Simulation summary

We ran PBEsol+SOC on UNi4Sn intermetallic in #216 (remark: doubtful: the cells may be in different spin or electronic states, so their differences needn't come from the stated change) and found that its average DOS within approximately ±0.2 eV of the Fermi level is 1.699 states/eV per atom.
We ran r2SCAN+rVV10 on Sr4Mg5La in P4/mmm and found that its average DOS within approximately ±0.2 eV of the Fermi level is 0.916 states/eV per atom.
When RhPt2Cu4Ni intermetallic in #139 (biaxially strained by -1.5% in the (001) plane) is calculated with HSE06, the average DOS within approximately ±0.2 eV of the Fermi level is 0.616 states/eV per atom, the elastic strain energy is 3.123 meV/atom and the avg. in-plane stress (+ = tension) is -2.647 GPa.
We ran vdW-DF-C09 on Pt5CuP in P4/mmm (+1.5% biaxial strain in the (001) plane) and found that its average DOS within approximately ±0.2 eV of the Fermi level is 0.813 states/eV per atom, its elastic strain energy is 6.632 meV/atom and its avg. in-plane stress (+ = tension) is 4.139 GPa.
We ran HSE06 on 211 MAX phase Ti2AlC (biaxially strained by +4.5% in the (10-10) plane) and found that its average DOS within approximately ±0.2 eV of the Fermi level is 0.247 states/eV per atom, its elastic strain energy is 56.12 meV/atom and its avg. in-plane stress (+ = tension) is 13.28 GPa.
We ran PBEsol on magnesium hafnium bismuth oxide (Mg2HfBiO6) in #146 (biaxially strained by -1.2% in the (0001) plane) and found that its average DOS within approximately ±0.2 eV of the Fermi level is 0.480 states/eV per atom, its elastic strain energy is 3.400 meV/atom and its avg. in-plane stress (+ = tension) is -3.622 GPa.
We ran PBEsol on Os4FeGa5 intermetallic in #123 and found that its average DOS within approximately ±0.2 eV of the Fermi level is 0.840 states/eV per atom, its spin polarisation near the Fermi level is -15.95 % and its maximum site-projected spin moment is 1.038 Bohr magnetons.
When tungsten boride (W2B) in #140 (under 3 GPa pressure) is calculated with HISS+SOC, the average DOS within approximately ±0.2 eV of the Fermi level is 0.376 states/eV per atom.
We ran r²SCAN on Mg3NbAu4 intermetallic in #123 (biaxially strained by +1% in the (001) plane) (remark: doubtful: the k-mesh, or the interpolation on it, may be too coarse) and found that its average DOS within approximately ±0.2 eV of the Fermi level is 0.390 states/eV per atom.
When hafnium aluminum carbide (Hf5AlC2) in #187 is calculated with HSE06, the average DOS within approximately ±0.2 eV of the Fermi level is 0.234 states/eV per atom.
When rhodium rhenium arsenide (Rh3ReAs4) in #6 is calculated with LDA, the average DOS within approximately ±0.2 eV of the Fermi level is 0.550 states/eV per atom.
We ran rSCAN on Co3Ge2Se2 in #166 and found that its average DOS within approximately ±0.2 eV of the Fermi level is 0.650 states/eV per atom.
We ran r2SCAN-L on HfFeRhTl in F-43m and found that its average DOS within approximately ±0.2 eV of the Fermi level is 0.331 states/eV per atom and its average Fermi velocity is 2.393 10⁵ m/s.
We ran LDA on A15 Nb3In (biaxially strained by -2% in the (001) plane) and found that its average DOS within approximately ±0.2 eV of the Fermi level is 1.471 states/eV per atom.
When ThSi2-type YSi2 is calculated with r2SCAN-L, the average DOS within approximately ±0.2 eV of the Fermi level is 0.424 states/eV per atom.
We ran WC on CrP in I41md (on the lattice of VP) and found that its average DOS within approximately ±0.2 eV of the Fermi level is 0.838 states/eV per atom, its average Fermi velocity is 2.211 10⁵ m/s and its maximum site-projected spin moment is 0.607 Bohr magnetons.